When a neutral Sn atom on Si's site in clean Si(001)-(2×1) with a top layer of As (A = 2.36 nm² per surface cell) is calculated with rev-vdW-DF2//r2SCAN+rVV10 (remark: r2SCAN+rVV10 missed its lab check; includes a rearrangement of the surface), the segregation energy from the ninth atomic layer to the third atomic layer (under a dimer row) (negative if favourable) is 0.25 eV.
We ran HSE06-D3(BJ)//r2SCAN+rVV10 on a neutral S atom on Si's site in Br-covered Si(001)-2×1 (A = 2.36 nm² per surface cell) (remark: r2SCAN+rVV10 missed its lab check; includes a rearrangement of the surface) and found that its segregation energy from the ninth atomic layer to the third atomic layer (under a dimer row) (negative if favourable) is -0.42 eV.